Simulation summary

Compound & Case & Method & Remark & Result \\
\hline
hydroxylated anatase TiO2(001) surface bearing 4.7 terminal OH/nm², after 3.1 OH/nm² were substituted by F & reaction OH(surface) + HF(g) → F(surface) + H2O(g), 1.28 nm^2 surface supercell & HSE06//r2SCAN+rVV10 & not checked against measurements; a rebuilt layer, which a real surface needn't reach & mean energy of reaction for building up this coverage from zero -0.42 eV; coverage-averaged reaction energy, 1.6 nm⁻² → this coverage -0.38 eV \\
α-quartz SiO2(0001) with 9.7 OH per nm² before adsorption, all in geminal Si(OH)2 pairs, after taking up 0.7 HF per nm² & reaction HF(g) → HF(surface, split or whole), 1.44 nm^2 surface supercell & rev-vdW-DF2//r2SCAN+rVV10 & not checked against measurements & mean energy of reaction for building up this coverage from zero -0.63 eV \\
Mo(110) + 1.2 N/nm² (adsorbed on the bare surface) & reaction 1/2 N2(g) → N(surface), 0.84 nm^2 surface supercell & rev-vdW-DF2//r2SCAN+rVV10 & r2SCAN+rVV10 missed its lab check & mean energy of reaction for building up this coverage from zero -1.70 eV \\
Si(110) with one H on every top Si atom after H→F exchange of 2.4 per nm² & reaction H(surface) + 1/2 F2(g) → F(surface) + 1/2 H2(g), 1.25 nm^2 surface supercell & RPBE//r2SCAN+rVV10 & r2SCAN+rVV10 missed its lab check on metals & mean energy of reaction for building up this coverage from zero -3.54 eV \\
Al(111) + 3.6 S/nm² (adsorbed on the bare surface) & reaction H2S(g) → S(surface) + H2(g), 0.83 nm^2 surface supercell & r2SCAN+rVV10 & this method missed its lab check & mean energy of reaction for building up this coverage from zero -1.94 eV \\
(0001)-oriented α-Al2O3 with 2.9 HF/nm² adsorbed on a previously adsorbate-free surface & reaction HF(g) → HF(surface, split or whole), 1.37 nm^2 surface supercell & r2SCAN+rVV10 & not checked against measurements & mean energy of reaction for building up this coverage from zero -2.38 eV; coverage-averaged reaction energy, 0.7 nm⁻² → this coverage -2.36 eV \\
initially clean rutile SnO2(110) with 0.8 O atoms per nm² each replaced by 2 Cl atoms & reaction O(surface) + 2 HCl(g) → 2 Cl(surface) + H2O(g), 1.29 nm^2 surface supercell & rev-vdW-DF2//r2SCAN+rVV10 & not checked against measurements; sensitive to the slab's thickness & mean energy of reaction for building up this coverage from zero -1.99 eV \\
initially bare amorphous HfO2 surface at an adsorbed HF coverage of 5.0 nm⁻² & reaction HF(g) → HF(surface, split or whole), 1.20 nm^2 surface supercell & RPBE//r2SCAN+rVV10 & not checked against measurements; a rebuilt layer, which a real surface needn't reach; one patch of a glass that a learned potential made & mean energy of reaction for building up this coverage from zero -1.23 eV; coverage-averaged reaction energy, 2.5 nm⁻² → this coverage -0.89 eV \\
hydroxyl-covered β-Ga2O3(010) (5.8 bridging and 5.8 terminal OH/nm²) after OH-to-Br ligand exchange at 11.6 sites/nm² & reaction OH(surface) + HBr(g) → Br(surface) + H2O(g), 1.37 nm^2 surface supercell & rev-vdW-DF2//r2SCAN+rVV10 & not checked against measurements; a rebuilt layer, which a real surface needn't reach & mean energy of reaction for building up this coverage from zero -0.10 eV; coverage-averaged reaction energy, 8.7 nm⁻² → this coverage 0.30 eV \\
Ir(100) + 20.4 H/nm² (adsorbed on the bare surface) & reaction 1/2 H2(g) → H(surface), 1.18 nm^2 surface supercell & r2SCAN+rVV10 & this method missed its lab check & mean energy of reaction for building up this coverage from zero -0.71 eV; coverage-averaged reaction energy, 13.6 nm⁻² → this coverage -0.47 eV \\
hydroxylated monoclinic ZrO2(-111), with 4.5 bridging OH per nm², after replacing 0.8 OH per nm² by Br & reaction OH(surface) + 1/2 Br2(g) → Br(surface) + 1/2 O2(g) + 1/2 H2(g), 1.33 nm^2 surface supercell & RPBE//r2SCAN+rVV10 & not checked against measurements & mean energy of reaction for building up this coverage from zero 1.27 eV \\
initially bare (10-10)-oriented AlN after a surface uptake of 3.2 × 10¹⁴ HF/cm² & reaction HF(g) → HF(surface, split or whole), 0.93 nm^2 surface supercell & HSE06//r2SCAN+rVV10 & not checked against measurements & mean energy of reaction for building up this coverage from zero -3.54 eV; coverage-averaged reaction energy, 2.2 nm⁻² → this coverage -3.22 eV \\
initially bare Cu(110), after adsorbing 16.7 Cl per nm² & reaction HCl(g) → Cl(surface) + 1/2 H2(g), 0.72 nm² cell & RPBE//r2SCAN+rVV10 & r2SCAN+rVV10 missed its lab check; a rebuilt layer, which a real surface needn't reach & mean energy of reaction for building up this coverage from zero -0.21 eV \\
β-Si3N4(0001) terminated by 6.0 NH2 and 6.0 NH per nm², after substitution of 4.0 NH2 per nm² by Cl & reaction NH2(surface) + 1/2 Cl2(g) → Cl(surface) + 1/2 N2(g) + H2(g), 1.50 nm^2 surface supercell & r2SCAN+rVV10 & not checked against measurements & mean energy of reaction for building up this coverage from zero -0.38 eV \\
Pt(111) + 3.7 I/nm² (adsorbed on the bare surface) & reaction I(g) → I(surface), 0.80 nm^2 surface supercell & rev-vdW-DF2//r2SCAN+rVV10 & r2SCAN+rVV10 missed its lab check; r2SCAN+rVV10's magnetism here may be an artefact & mean energy of reaction for building up this coverage from zero -2.82 eV \\
initially bare InP(110), after adsorbing 5.4 Cl per nm² & reaction Cl(g) → Cl(surface), 1.47 nm² cell & HSE06//r2SCAN+rVV10 & r2SCAN+rVV10 missed its lab check on metals; a rebuilt layer, which a real surface needn't reach & mean energy of reaction for building up this coverage from zero -3.03 eV \\